Calculated properties

* SnNaN (space group #156): r2SCAN+rVV10 crystallographic density D_x 5.00 g/cc, energy of cohesion 3.36 eV/atom
* RhAg12Au7Zn8 (space group R3m): r2SCAN magnetization M 0.00 μB per atom
* AlPt₆Ni (space group #123): r2SCAN crystallographic density D_x 18.05 g/cc, formation energy with respect to competing phases 24 meV per atom, energy of cohesion 5.67 eV/atom, DOS at the Fermi level 0.63 per eV per atom
* PbBiO2Cl (space group Cmcm), (010) surface: r2SCAN surface energy γ 0.31 J/m²
* Zn₄Be₇Cu (space group #166): r2SCAN magnetization M 0.00 μB per atom
* CsSc2ThTe2 (space group Amm2), (001) surface: r2SCAN surface energy γ 0.15 J/m²
* WSiO₅ (space group #15): HSE06 computed E_gap 3.86 eV
* Ag2S (space group Pn-3m), (221) surface: r2SCAN surface energy γ 0.25 J/m²
* ThTcCoSi2 (space group Cccm): r2SCAN formation energy per atom -0.73 eV/atom
* Ni₂ZrTm₂ (space group #12): r2SCAN (remark: 4f moments left out) maximum magnetic moment on an individual atom 0.07 μB, μ_0M 0.04 T, modulus of the electron spin polarization P(E_F) 13 %
* CuInSiS4 (space group I-4): r2SCAN magnetization M 0.00 μB per atom
* Sr4Ta4O13(O2) (space group Cm): r2SCAN+rVV10 modulus of rigidity (G) 76 GPa, Young's modulus 188 GPa
* GeSi₁₃C₁₄ (space group #25), missing C atom: the study of a defect (r2SCAN+rVV10, against HSE06's band edges) defect formation energy E_f (E_F at midgap, most favorable chemical potentials) 2.62 eV
* Cu₅NiCa₆As₆(231) slab (space group #38), non-spin-polarized: r2SCAN surface energy γ 0.84 J/m²
* Nb₁₀Ge₇(21̄1̄1) slab (space group #162): r2SCAN surface energy γ 1.96 J/m²
* Ga2Te5 (space group I4/m): r2SCAN+rVV10 volume per atom 31.4 Å^3/atom
* ZnLi₂GeSe₂S₂ (space group #31): r2SCAN+rVV10 B_0 43 GPa
* Ru₃YNaSi₃ (space group #129): r2SCAN formation energy per atom -0.75 eV/atom
* Tc₂V₂Ti (space group #166): r2SCAN crystallographic density D_x 8.17 g/cc, formation energy with respect to competing phases 40 meV per atom, energy of cohesion 5.74 eV/atom, DOS at the Fermi level 0.52 per eV per atom
* Tb₂BaO₄ (space group #11), non-spin-polarized: r2SCAN (remark: 4f levels left out) computed smallest direct gap 3.56 eV
* BeZnMgF₆ (space group #33): HSE06 formation energy per atom -3.10 eV/atom
* TiHfC₂(101̄4) slab (space group #166): r2SCAN (remark: on (10−14), N next to Hf, H to C and Hf) r2SCAN E_act for NH₃_ads dissociation 0.88 eV, NH₃ dissociation TS energy (r2SCAN) -0.03 eV
* Al₁₄Co₁₆SiB (space group #8): r2SCAN computed E_gap 0.00 eV
* Be₃GeTe₅ (space group #1): r2SCAN+rVV10 volume per atom 25.7 Å^3/atom